DFT results

KNa4I5 (space group I4/mmm) / PBEsol / lowest optical phonon at the zone centre (negative if imaginary) 21.86 cm⁻¹
TaVW4 (space group P4/mmm), (110) surface, 6.7 Å film / HSE06 (remark: doubtful: it includes the strain energy of another functional's geometry) / surface energy 3.59 J/m²